Computed values

Q: What does MACE-MPA-0 (machine-learned potential) give for cubic TiTaNbCo (F-43m)?
A: The bulk modulus is 200 GPa.

Task: estimate the PET-OMat-S (machine-learned potential) result for monoclinic ordered Li2HfSe2.5S0.5 (Pm).
Answer: bulk modulus 36 GPa

Task: estimate the EAM (force field) result for Fe13Co2 (C2/m).
Answer: bulk modulus 175 GPa

Q: What does PET-OMat-S (machine-learned potential) give for cubic NbPt2 (Fd-3m)?
A: The bulk modulus is 234 GPa.

Task: estimate the PET-OMat-S (machine-learned potential) result for tetragonal PtPd6Au (P4/mmm).
Answer: bulk modulus 169 GPa

Q: What does optB88-vdW give for SeO2 (Fm-3m)?
A: The bulk modulus is 160 GPa.

Q: What does PET-MAD-S 1.6 (machine-learned potential) give for cubic NaBaSrO6At (F-43m)?
A: The bulk modulus is 85 GPa.

Task: estimate the DFT-PBEsol result for hexagonal CaNbB4 (P6/mmm).
Answer: bulk modulus 195 GPa

Task: estimate the DFT-PBEsol result for hexagonal Hf3RhFe2Al3 (P-62m).
Answer: bulk modulus 163 GPa

Task: estimate the DFT (r2SCAN) result for K5PtAgO2 (P4/mmm).
Answer: bulk modulus 24 GPa

Task: estimate the SevenNet-l3i5 (machine-learned potential) result for orthorhombic Re5Si (Cmmm) (using the Re5Ga cell parameters).
Answer: bulk modulus 274 GPa

Task: estimate the PET-OMAD-S (machine-learned potential) result for orthorhombic Pb2HfS4 (Pbam).
Answer: bulk modulus 46 GPa

Task: estimate the PET-OMat-S (machine-learned potential) result for tetragonal ordered GaP0.25As0.25Sb0.5 (I-42m).
Answer: bulk modulus 53 GPa

Task: estimate the MACE-MPA-0 (machine-learned potential) result for Ti7Te (Fm-3m) (on the lattice of Zr7Te).
Answer: bulk modulus 14 GPa

Q: What does optB88-vdW give for tetragonal CSe2 (P42/mnm)?
A: The bulk modulus is 7 GPa.

Task: estimate the PET-OMat-S (machine-learned potential) result for TiNbNi2Cu2 (P-3m1).
Answer: bulk modulus 163 GPa

Task: estimate the DFT (r2SCAN) result for tetragonal MoRu3Si2 (P4/mmm).
Answer: bulk modulus 290 GPa

Task: estimate the DFT-PBEsol result for rhombohedral MnPt7 (R-3m).
Answer: bulk modulus 266 GPa

Task: estimate the PET-OMat-S (machine-learned potential) result for trigonal RbCrVCl6 (P-31c).
Answer: bulk modulus 19 GPa

Task: estimate the MACE-MPA-0 (machine-learned potential) result for monoclinic Be3ZnS3Te (Pm).
Answer: bulk modulus 61 GPa

Task: estimate the SevenNet-l3i5 (machine-learned potential) result for rhombohedral VMo2C2 (R-3m).
Answer: bulk modulus 266 GPa

Q: What does MACE-MPA-0 (machine-learned potential) give for orthorhombic Mg2NiO4 (Cmmm)?
A: The bulk modulus is 108 GPa.

Task: estimate the SevenNet-0+D3(BJ) (machine-learned potential) result for Lu2InGaC2O2 (P3m1).
Answer: bulk modulus 152 GPa

Q: What does DFT-PBEsol give for orthorhombic NbCuAl (Imma) (using the ZrCuAl cell parameters)?
A: The bulk modulus is 105 GPa.

Task: estimate the PET-OMat-S (machine-learned potential) result for Ba2SnBi5 (I4mm).
Answer: bulk modulus 28 GPa

Task: estimate the PET-OMAD-S (machine-learned potential) result for RuCu5Al (R3m).
Answer: bulk modulus 162 GPa

Task: estimate the DFT (r2SCAN) result for cubic Ba3TiO5 (P-43m).
Answer: bulk modulus 75 GPa

Task: estimate the SevenNet-0 (machine-learned potential) result for cubic Ru3Cd7 (Im-3m).
Answer: bulk modulus 68 GPa

Q: What does DFT-PBEsol give for rhombohedral In3ScO6 (R-3) (using the Y3ScO6 cell parameters)?
A: The bulk modulus is 110 GPa.

Q: What does DFT (r2SCAN) give for rhombohedral Sr2CoGe (R3m) (remark: doubtful: differences from other cells or methods may come from unequal k-meshes, smearings or other settings)?
A: The bulk modulus is 28 GPa.

Task: estimate the DFT-PBEsol result for LiNbO3-type ZnSnO3.
Answer: bulk modulus 183 GPa

Q: What does DFT-PBEsol give for Ga4Bi3N (Pm-3m)?
A: The bulk modulus is 62 GPa.